[ωB97M-V//ωB97X-D3(BJ)] gaseous CoCp(CO)(N2), name: carbonyl(cyclopentadienyl)(dinitrogen)cobalt (remark: spin-contaminated): proportion of Co 3d character in the extra electron's orbital at the fragmented anion geometry = 66 %, proportion of Co 4s character in the extra electron's orbital at the fragmented anion geometry = 22 %, proportion of C 2p character in the extra electron's orbital at the fragmented anion geometry = 6 %, r_rms of the excess-electron orbital (fragmented anion) = 1.4 angstrom